formula  space group  system  functional  remark  result
orthorhombic BNi(010) surface  Cmcm  -  PET-MAD, on structures that it relaxed and DFT didn't  on (010), next to Ni  barrier to splitting gaseous H2 by a learned potential, which relaxed the structures 0.52 eV; barrier to splitting adsorbed H2 by a learned potential, which relaxed the structures 0.62 eV; transition-state energy for splitting H2 by a learned potential, which relaxed the structures 0.52 eV
triclinic MgNiPt4Zn4(001) surface  P-1  -  PET-MAD, on structures that it relaxed and DFT didn't  on the PtZn side of (001), with the saddle 0.08 eV below the gas  barrier to splitting gaseous H2 by a learned potential, which relaxed the structures 0.00 eV
triclinic Mo4O7(010) surface  P-1  -  PET-MAD, on structures that it relaxed and DFT didn't  on (010), with the saddle 0.32 eV below the gas  barrier to splitting gaseous H2 by a learned potential, which relaxed the structures 0.00 eV
orthorhombic NaO3Tc(100) surface  Pnma  -  PET-MAD, on structures that it relaxed and DFT didn't  on (100), next to Na and O  barrier to splitting gaseous H2 by a learned potential, which relaxed the structures 2.11 eV; transition-state energy for splitting H2 by a learned potential, which relaxed the structures 2.11 eV
orthorhombic Co2Ge6Ni(031) surface  Immm  -  PET-MAD, on structures that it relaxed and DFT didn't  on (031), next to Ni  barrier to splitting gaseous H2 by a learned potential, which relaxed the structures 0.50 eV
Na2Ti5O10  Cmcm  (001) surface  PET-MAD, on structures that it relaxed and DFT didn't  on (001), next to O and Ti  barrier to splitting gaseous H2 by a learned potential, which relaxed the structures 1.92 eV; barrier to splitting adsorbed H2 by a learned potential, which relaxed the structures 2.06 eV; transition-state energy for splitting H2 by a learned potential, which relaxed the structures 1.92 eV; energy of H2's fragments side by side by a learned potential, which relaxed the structures 1.92 eV
In2Nb3Mo3O12  Pmm2  (100) surface  PET-MAD, on structures that it relaxed and DFT didn't  on (100), next to O  barrier to splitting gaseous H2 by a learned potential, which relaxed the structures 2.48 eV; barrier to splitting adsorbed H2 by a learned potential, which relaxed the structures 2.64 eV; transition-state energy for splitting H2 by a learned potential, which relaxed the structures 2.48 eV; energy of H2's fragments side by side by a learned potential, which relaxed the structures 0.45 eV
Li2MgNiAs2  I-42d  (110) surface  PET-MAD, on structures that it relaxed and DFT didn't  on (110), next to Ni  barrier to splitting gaseous H2 by a learned potential, which relaxed the structures 0.52 eV; barrier to splitting adsorbed H2 by a learned potential, which relaxed the structures 0.59 eV; transition-state energy for splitting H2 by a learned potential, which relaxed the structures 0.52 eV
orthorhombic FIrN6(100) surface  Pnma  -  PET-MAD, on structures that it relaxed and DFT didn't  on (100), next to F and Ir  barrier to splitting gaseous H2 by a learned potential, which relaxed the structures 1.51 eV; barrier to splitting adsorbed H2 by a learned potential, which relaxed the structures 1.58 eV; transition-state energy for splitting H2 by a learned potential, which relaxed the structures 1.51 eV; energy of H2's fragments side by side by a learned potential, which relaxed the structures 1.32 eV
orthorhombic CoGa2(311) surface  Fddd  -  PET-MAD, on structures that it relaxed and DFT didn't  on (311), with the saddle 0.31 eV below the gas  barrier to splitting gaseous H2 by a learned potential, which relaxed the structures 0.00 eV
hexagonal PtRhSb2(10-10) surface  P-6m2  -  PET-MAD, on structures that it relaxed and DFT didn't  on the second side of (10−10), next to Rh  barrier to splitting gaseous H2 by a learned potential, which relaxed the structures 0.11 eV; transition-state energy for splitting H2 by a learned potential, which relaxed the structures 0.11 eV; energy of H2's fragments side by side by a learned potential, which relaxed the structures 0.06 eV